Calculated properties

crystal, symmetry, case, functional, remark, result, experiment
GaAgMg2Te3Se, P1, -, DFT-HSE06, -, density 4.681 g/cm³; mean distance to the nearest neighbour 2.585 Å, -
Ni2PtTiGe2, P4mm, -, optB86b-vdW, -, density of states within about 0.2 eV of the Fermi level 1.077 states/eV per atom, -
TiZnF6, Fm-3m, -, DFT-PBEsol, -, bulk modulus 95 GPa, -
FeCoNi6, P4/mmm, -, PBEsol+SOC, -, magnetic moment 1.04 μB/atom, -
Ni2Se3, P2_1/m, -, DFT-PBEsol, -, density of states within about 0.2 eV of the Fermi level 0.664 states/eV per atom, -
Os2PO5, I4_1/amd, -, DFT-r2SCAN, -, volume 11.7 Å³/atom, -
Ag2O3, Fdd2, under biaxial strain of +2% in the (100) plane, GW (G0W0@HSE06), -, calculated smallest direct gap 1.912 eV, -
bornhardtite (Co3Se4), -, -, PET-OMat-S (machine-learned potential), -, lowest optical phonon at the zone centre (negative if imaginary) 102.6 cm⁻¹, -
CuAuRb2Se2, C2/m, -, DFT (LDA), -, hole mass (harmonic mean over directions) 0.375 m_e, -
Cu7Pt3, Cm, -, PET-OMat-S (machine-learned potential), without LO-TO splitting, highest zone-center phonon 245 cm-1, -
ScGaSi2, P-3m1, -, DFT-PBEsol, -, lowest optical phonon at the zone centre (negative if imaginary) 84.34 cm⁻¹, -
Zn2CaO3, P3m1, -, DFT-PBEsol, -, electron effective mass 0.23 m_e, -
HgSr2Ge, Fm-3m, -, DFT-r2SCAN, doubtful, extinction coefficient at 589 nm 3.510; extinction coefficient at 193 nm 1.827, -
Au3Ag5, P4/mmm, -, EAM (force field), -, elastic constant C44 45.89 GPa; Poisson's ratio (Hill average) 0.381; longitudinal speed of sound in a polycrystal 3.367 km/s; transverse speed of sound in a polycrystal 1.474 km/s; elastic Debye temperature 192.7 K, -
CsGeSbI6, P-31m, -, evGW0@r2SCAN, -, calculated band gap 1.43 eV, -
alpha-AuTi3, Pm-3m, -, DFT-r2SCAN, -, formation energy -0.27 eV/atom, -
n-butane (C4H10), -, -, r2SCAN+D3(BJ), doubtful, electron effective mass 1.91 m_e, -
IrNa2F6, P-31m, pressurized to 7.5 GPa, HISS, -, volume 11.9 Å³/atom, -
Ir3GaGe2, P6/mmm, -, DFT-PBEsol, without LO-TO splitting, highest zone-center phonon 277 cm-1, -
infinite-layer NiLaO2, -, -, DFT-PBEsol, doubtful, volume 12.6 Å³/atom, -
GaPtW4S8, F-43m, -, r2SCAN-L, -, volume 18.4 Å³/atom, -
Al3CoY3Si2, P-62m, shear strain of +1.5% between the [0001] and [1-100] directions, DFT-HSE06, -, calculated band gap 0.00 eV, -
Ga3PAs2, C2/c, -, PET-OMat-S (machine-learned potential), -, formation energy -0.01 eV/atom, -
SnCa2Sr4GeTe8, C2/m, -, DFT-PBEsol, doubtful, electron effective mass 0.39 m_e, -
Pb5SnTe6, C2/m, -, GFN1-xTB (tight binding), -, volume 29.2 Å³/atom, -
CS2, Pa-3, under biaxial strain of +1.6% in the (001) plane, HSE06+D3, -, density 1.354 g/cm³; mean distance to the nearest neighbour 1.542 Å; shortest distance from S to its first shell of neighbours 1.542 Å; longest distance from S to its first shell of neighbours 1.542 Å; strain normal to the (001) plane -1.721 %, unstrained CS2 (phase not stated): density = 1.5539 g/cm³ (157.5 K)
C2H8CdI2N4Se2, P2_1/c, in the C2H8CdI2N4S2 lattice, rVV10, -, hole mass (harmonic mean over directions) 2.939 m_e, -
Zr6Al2BC, R-3m, -, DFT-r2SCAN, -, density of states within about 0.4 eV of the Fermi level 0.457 states/eV per atom, -
Al2Cu2PtCoZr2, P-4m2, -, MACE-MPA-0 (machine-learned potential), -, volume 15.3 Å³/atom, -
Zn3MgSTe3, Amm2, -, DFT-r2SCAN, -, volume 27.4 Å³/atom, -
Sc3Hf2N4, R-3m, +0.5% uniaxial strain along [0001], DFT-r2SCAN, -, "density of states within about 0.2 eV of the Fermi level 0.315 states/eV per atom; energy relative to the unstrained cell 0.322 meV/atom; uniaxial stress, positive in tension 1.494 GPa", -
ZnIr2Sc4, R-3m, -, vdW-DF-C09, doubtful: it includes the strain energy of another functional's geometry, formation energy -0.74 eV/atom, -